NaCu3TiSe4 (space group P-43m)
functional: r2SCAN
cell volume per atom: 22.4 Å³/atom